PBE0-D3(BJ)/SMD//B3LYP-D4 with 12 explicit outer waters run on aqueous equilibrium [TeO(OH)5]⁻ + C2H2O4 ⇌ [TeO(C2O4)(OH)3]⁻ + 2 H2O, ligand, in any protonation state: oxalate (remark: not checked against measurements, and ωB97M-V/SMD's mean absolute error on binding constants is 1.8 log units) finished: logarithmic equilibrium constant log K at 25 °C = 3.7
RPBE-D3//r2SCAN+rVV10 run on W(NtBu)2(NMe2)2 adsorbed on β-Si3N4(0001) with 6.0 NH2 and 6.0 NH per nm², intact molecule, surface coverage 0.67 nm^-2 (remark: not checked against measurements) finished: adsorption energy (negative if bound) = -0.87 eV
RPBE run on Sb/TiN(111) (single adatom, 1 ML NH adsorbed at next-layer N sites), not reacted with the substrate (remark: the same calculation in r2SCAN+rVV10 missed its lab check; an idealized termination) finished: binding energy relative to the free atom (positive = bound) = 0.14 eV
r2SCAN+rVV10+SOC run on free-standing 2H-WSe2 monolayer with Cl at the Se site (remark: such values missed their lab check) finished: (0/+1) level relative to the valence band maximum = 0.90 eV, (0/+1) level's depth below the conduction band minimum = 0.51 eV, Fermi-level position of the +1/0 charge-state transition, with the vacuum level as zero = -4.19 eV, (-1/0) level relative to the valence band maximum = 1.50 eV, (-1/0) level's depth below the conduction band minimum = -0.08 eV, Fermi-level position of the 0/-1 charge-state transition, with the vacuum level as zero = -3.59 eV
HSE06+rVV10 on r2SCAN+rVV10 geometries run on single Sn atom on freestanding 1H-WS2 monolayer with two adjacent S vacancies in the top S layer, adsorbed from above, 79-atom sheet supercell finished: ε_HOMO relative to E_vac on the atom's side = -5.64 eV, bottom empty electronic level, measured from the vacuum level on the side where the atom sits = -4.75 eV
ωB97M-V//ωB97X-D3(BJ) run on gas-phase reaction HfCpCl3 + Si(OOH)(OSiH3)3 → Hf(OOSi(OSiH3)3)Cl3 + CpH, second reactant: a molecular model of a hydroperoxide; surface modeled: silica (remark: not checked against measurements; the new group bends back onto the metal, which a surface may not allow) finished: reaction enthalpy ΔHr (298 K) = -15.2 kJ/mol, Gibbs free energy of the products relative to the reactants at 100 °C and 1 bar = 3.8 kJ/mol, Gibbs free energy of the products relative to the reactants at 200 °C and 1 bar = 8.3 kJ/mol, Gibbs free energy of the products relative to the reactants at 300 °C and 1 bar = 12.7 kJ/mol, Gibbs free energy of the products relative to the reactants at 400 °C and 1 bar = 17.1 kJ/mol
r2SCAN meta-GGA run on Mo-doped (20-21)[1-210] symmetric tilt GB in hcp Ru, solute at its minimum-energy site, area per solute 0.72 nm² finished: nearest Ru neighbour distance from the Mo solute = 2.66 Å, Bader charge on the Mo solute atom = 0.84 e, Voronoi volume VV of solute Mo = 14.8 Å^3
r2SCAN meta-GGA run on interstitial La in a-SiN:H with 20 at.% H, defect charge +1, energetically preferred site of each cell, arithmetic mean over cells (remark: the glass is a bond-switching model; the guest binds to a flaw of the glass in some cells) finished: Bader charge of La = 2.08 e, total magnetization = 0 μB
r2SCAN on HSE06 geometries run on hafnium silicate in I41/amd, oxygen vacancy (V_O), charge -3, spin 1/2, about Cs symmetry, nucleus: O with 1 Si at 1.62 Å and 2 Hf at 2.16 to 2.17 Å, 3.69 Å from the atom with the most spin, mean of 2 alike (remark: the state is in doubt) finished: nuclear quadrupole coupling constant of ¹⁷O = -2.58 MHz, Voronoi spin population of the atom = 0.041 electrons
B2GP-PLYP-D3(BJ)//ωB97X-D3(BJ) run on gas-phase ion-pair formation e⁻ + SiMeI3 → SiI3⁻ + CH3⁺ + e⁻ (remark: not checked against measurements) finished: thermochemical threshold Eth(0 K) = 10.14 eV
rev-vdW-DF2//r2SCAN+rVV10 run on NiCl2(10-14) slab, reaction Ni(NMe2)* + Cl* + HNMe2(g) → Ni(NMe2)2* + HCl(g) at a top Ni atom (originally bonded to 5 Cl), cell area 1.44 nm² (remark: not checked against measurements; its electronic state is in doubt) finished: energy change on ligand uptake = 0.64 eV
LAK on r2SCAN geometries run on a-InGaZnO (In:Ga:Zn = 5:1:3), In atom (bonded to 5 O; 3.69 Å from the defect) at an O vacancy (charge +2; the missing O was bonded to 3 In and 1 Zn; nearest metals In at 2.3 Å, In at 2.3 Å, Zn at 2.6 Å, In at 2.6 Å and In at 3.7 Å) (remark: such values missed their lab check, which had only other elements; a learned potential made the glass) finished: ¹¹⁵In nuclear quadrupole coupling constant (C_Q) = -309 MHz